Formula & Symmetry & System & Method & Result & expt. \\
\hline
Sr2RuSnO6 & I4/m, no. 87 & external pressure of 5 GPa & HSEsol & largest local magnetic moment (spin contribution) 1.178 μ_B & - \\
α-Cr2O3 & - & (10-10) in-plane biaxial strain of -2% & PBEsol & largest local magnetic moment (spin contribution) 2.495 μ_B; strain-induced change in total energy 7.813 meV/atom; mean in-plane stress σ_∥ (positive = tensile) -6.445 GPa & unstrained Cr2O3 (corundum, R-3c): ordered moment = 2.8 μB (for Cr, neutron diffraction) \\
Na2KCrF6 & Fm-3m, no. 225 & - & PBEsol & largest local magnetic moment (spin contribution) 2.789 μ_B & - \\
Na8CrAs4 & Fd-3m, no. 227 & - & PBE & largest local magnetic moment (spin contribution) 2.290 μ_B & - \\